First-principles data

amorphous mixed oxide of indium, gallium and zinc in the atomic proportions 2:1:3, 12 Ga atoms, pristine, quenched model 5; DFT-r2SCAN (remark: such values missed their lab check; a learned potential made the glass); mean size of the quadrupole coupling C_Q of ⁷¹Ga (over all) 16.7 MHz; mean size of the quadrupole coupling C_Q of ⁷¹Ga (over the 9 bonded to 4 O) 16.5 MHz; mean size of the quadrupole coupling C_Q of ⁷¹Ga (over the 3 bonded to 5 O) 17.3 MHz